First-principles data

Compound	Case	Functional	Remark	Log10 of the uptake rate on Mo(110) over that on SiO2 (150 °C)
clean (110) surface of molybdenum in comparison with amorphous SiO2 bearing 4.1 OH per square nanometer	initial uptake of bis(tert-butylimido)bis(dimethylamido)molybdenum after the inhibitor bis(dimethylamino)dimethylsilane (100 Pa; a layer with a one-molecule gap in each cell wherever it stays), precursor partial pressure 10 Pa	transition-state theory on r2SCAN+rVV10 (no better than guessing on published processes)	this method missed its lab check on sticking probabilities; first steps on ideal surfaces, not a film's selectivity; one patch of a glass that a learned potential made; the slab has a lower form; this approach missed its lab check on selectivity; uptake on Mo(110) is rough; uptake on SiO2 is rough	6.8